Calculated properties

Mo2AsSb (P-6m2, hexagonal)
functional: WC
near-Fermi-level density of states (DOS, window half-width ≈ 0.2 eV): 0.560 states/eV per atom
average v_F: 4.721 10⁵ m/s

B1 LaS, -2.4% biaxial strain in the (001) plane, other dimensions held
functional: DFT (PBEsol)
near-Fermi-level density of states (DOS, window half-width ≈ 0.2 eV): 0.523 states/eV per atom
average v_F: 7.377 10⁵ m/s
direction-averaged Drude plasma frequency: 6.078 eV
in-plane Drude plasma frequency: 6.159 eV
intraband plasma frequency ω_p (E ∥ c): 5.911 eV
orientationally averaged ρλ figure of merit: 10.75 10⁻¹⁶ Ω m²

C15 ZrMo2
functional: WC
near-Fermi-level density of states (DOS, window half-width ≈ 0.2 eV): 0.534 states/eV per atom

fcc Ca (Fm-3m, cubic), -4.5% biaxial strain in the (001) plane
functional: DFT-LDA
near-Fermi-level density of states (DOS, window half-width ≈ 0.2 eV): 1.259 states/eV per atom
average v_F: 3.181 10⁵ m/s
direction-averaged Drude plasma frequency: 3.250 eV
in-plane Drude plasma frequency: 3.307 eV
intraband plasma frequency ω_p (E ∥ c): 3.133 eV
orientationally averaged ρλ figure of merit: 14.92 10⁻¹⁶ Ω m²

half-Heusler TiNiSb
functional: DFT-LDA
near-Fermi-level density of states (DOS, window half-width ≈ 0.2 eV): 1.173 states/eV per atom
average v_F: 2.410 10⁵ m/s

Al (Fm-3m)
functional: DFT-LDA
near-Fermi-level density of states (DOS, window half-width ≈ 0.2 eV): 0.386 states/eV per atom
average v_F: 15.04 10⁵ m/s
VRH shear modulus G: 34.16 GPa
aggregate Young's modulus Y (VRH): 90.32 GPa
elastic tensor component C11: 124.1 GPa
elastic tensor component C12: 64.91 GPa
measured: shear modulus = 26 GPa (bulk), Young's modulus = 69 GPa (wire), C11 = 108 GPa (fcc), C12 = 60.41 GPa (single crystal, 298 K)

TiZn3 (Fm-3m)
functional: DFT (PBE)
near-Fermi-level density of states (DOS, window half-width ≈ 0.2 eV): 0.470 states/eV per atom
average v_F: 3.575 10⁵ m/s

3R-CaSi2, at 4 GPa
functional: r2SCAN meta-GGA
near-Fermi-level density of states (DOS, window half-width ≈ 0.2 eV): 0.194 states/eV per atom
average v_F: 3.992 10⁵ m/s